| formula | symmetry | case | functional | remark | result |
|---|---|---|---|---|---|
| Cd4HgS4Se | P1 | point defect Sb_{S} (site 4 of 4), 1 in every 16 substituted | BEEF-vdW | doubtful: the moment doesn't fit the electron count, so bands are partly filled on this k-mesh | net spin moment of the cell 0.666 μB; largest spin moment on one atom 0.116 μB |
| SrAl2P2 | P63/mmc | neutral Al-on-P antisite, 40-atom cell | MVS | doubtful: the moment doesn't fit the electron count, so bands are partly filled on this k-mesh | net spin moment of the cell 1.829 μB; largest spin moment on one atom 0.173 μB |
| Mg3Cd4S4Se3 | P1 | point defect P_{S} (next to 1 Cd and 3 Mg), 1 in every 8 substituted | WC | - | net spin moment of the cell 1 μB; largest spin moment on one atom 0.587 μB |
| SnTiF6 | C2/c | neutral H interstitial, 48-atom cell | DFT (r2SCAN) | - | net spin moment of the cell 1 μB; largest spin moment on one atom 0.378 μB |
| CsScTl2Cl6 | R3 | point defect V_{Cl}^{×} (site 2 of 2), periodic cell with 30 atoms | EV93 | - | net spin moment of the cell 1.001 μB; largest spin moment on one atom 0.317 μB |
| Cu2Ti3O8 | C2/m | point defect Nb_{Ti} (site 1 of 2), 1 in every 6 substituted | r2SCAN+D3(BJ)-ATM | not the ground state | net spin moment of the cell 3 μB; largest spin moment on one atom 0.582 μB |
| tetragonal strontium hafnium oxide | - | point defect Ti_{Sr}, 1 in every 8 substituted | DFT (r2SCAN) | - | net spin moment of the cell 2.002 μB; largest spin moment on one atom 1.651 μB |
| Ga3Al3B2P8 | R3m | point defect Si_{Ga} (site 2 of 3), x_Si = 16.7% | r2SCAN+D3(BJ) | doubtful: the cell isn't fully relaxed | net spin moment of the cell 0.181 μB; largest spin moment on one atom 0.034 μB |
| In4Se3S | P63mc | As substituting for S, 1 in 6 | r2SCAN+D4 | doubtful | net spin moment of the cell 0.125 μB; largest spin moment on one atom 0.041 μB |
| ZrMnGa5 | P4/mmm | Pb substituting for Ga (12-fold site), 1 in 20 | SOGGA11 | doubtful | net spin moment of the cell 0.001 μB |
| stishovite (silicon dioxide) | P42/mnm | point defect Na_{Si}, x_Na = 6.25% | DFT (LDA) | doubtful: the moment doesn't fit the electron count, so bands are partly filled on this k-mesh | net spin moment of the cell 1.759 μB; largest spin moment on one atom 0.184 μB |
| cubic cadmium(II) telluride | - | point defect Nb_{Cd}, x_Nb = 12.5% | M06-SX | - | net spin moment of the cell 3 μB; largest spin moment on one atom 1.996 μB |
| zinc-blende ZnS | - | point defect Co_{Zn}, 1 in every 27 substituted | DFT (PBEsol) | - | net spin moment of the cell 3 μB; largest spin moment on one atom 2.159 μB |
| lithia | Fm-3m | point defect Fe_{Li}, 1 in every 32 substituted | r2SCAN+rVV10 | - | net spin moment of the cell 3 μB; largest spin moment on one atom 2.468 μB |
| CuWO3F2 | P21/m | point defect Fe_{Cu}, 1 in every 4 substituted | r2SCAN+rVV10 | - | net spin moment of the cell 7 μB; largest spin moment on one atom 3.998 μB |
| In7AlP7As | Pm | point defect V_{P}^{×} (site 3 of 7), periodic cell with 32 atoms | TASK | doubtful | net spin moment of the cell 0.333 μB; largest spin moment on one atom 0.054 μB |
| zinc-blende gallium(III) antimonide | - | point defect Ag_{Ga}, x_Ag = 12.5% | DFT (PBEsol) | doubtful | net spin moment of the cell 0.272 μB; largest spin moment on one atom 0.026 μB |
| chalcopyrite silver gallium diselenide | - | point defect Zr_{Ag}, 1 in every 8 substituted | DFT (r2SCAN) | doubtful: the moment doesn't fit the electron count, so bands are partly filled on this k-mesh | net spin moment of the cell 1.897 μB; largest spin moment on one atom 0.967 μB |
| spinel nickel orthogermanate | - | point defect Se_{Ni}, x_Se = 25% | r2SCAN+rVV10 | doubtful: the cell's symmetry or starting geometry may have kept it from a lower structure | net spin moment of the cell 4 μB; largest spin moment on one atom 1.636 μB |
| Cu5ZnO8 | F-43m | point defect V_{Cu}^{×} (4-fold site), periodic cell with 28 atoms | HSE03 | - | net spin moment of the cell 19 μB; largest spin moment on one atom 1.069 μB |
| Ag2ZnSiS4 | Pc | point defect Sb_{S} (site 2 of 4), 1 in every 16 substituted | SOGGA | - | net spin moment of the cell 0.999 μB; largest spin moment on one atom 0.215 μB |
| Ra2YOsO6 | I4/mmm | point defect V_{Ra}^{×}, periodic cell with 40 atoms | GAM | not the ground state | net spin moment of the cell 10 μB; largest spin moment on one atom 1.656 μB |
| KAsS3 | P21 | point defect V_{As}^{×}, periodic cell with 30 atoms | DFT (PBEsol) | - | net spin moment of the cell 1 μB; largest spin moment on one atom 0.223 μB |
| LaZr2NbO8 | C2 | point defect V_{Zr}^{×} (4-fold site), periodic cell with 24 atoms | DFT (PBEsol) | doubtful: the cell isn't fully relaxed | net spin moment of the cell 4.002 μB; largest spin moment on one atom 0.485 μB |
| B3 aluminium arsenide | - | point defect Sn_{Al}, 1 in every 16 substituted | DFT (PBEsol) | doubtful: the moment doesn't fit the electron count, so bands are partly filled on this k-mesh | net spin moment of the cell 0.702 μB; largest spin moment on one atom 0.095 μB |
| MnCo4Ga3 | R-3m | point defect V_{Co}^{×} (8-fold site), periodic cell with 32 atoms | MGGAC | doubtful | net spin moment of the cell 25.92 μB |
| Mg3Cd2Zn3S8 | Pm | point defect V_{Mg}^{×} (site 1 of 3), periodic cell with 32 atoms | r2SCAN+D4 | - | net spin moment of the cell 1.999 μB; largest spin moment on one atom 0.364 μB |
| scheelite-type hafnium germanate | - | point defect W_{Ge}, 1 in every 4 substituted | mBEEF | - | net spin moment of the cell 2 μB; largest spin moment on one atom 1.477 μB |
| zinc orthosilicate phase II | - | point defect Na_{Si}, 1 in every 6 substituted | DFT (PBEsol) | - | net spin moment of the cell 3 μB; largest spin moment on one atom 0.496 μB |
| MnCr2GeS6 | R3 | point defect Sb_{S} (site 2 of 2), 1 in every 18 substituted | hybrid DFT (HSE06) | - | net spin moment of the cell 28.89 μB; largest spin moment on one atom 4.040 μB |
| Sr2Rh4NiSb3 | P-4m2 | point defect V_{Sr}^{×}, periodic cell with 30 atoms | HSEsol | doubtful | net spin moment of the cell 3.392 μB |
| ZrSi2O6 | C2/c | In substituting for Si, 1 in 8 | r2SCAN+D3(BJ) | - | net spin moment of the cell 1 μB; largest spin moment on one atom 0.259 μB |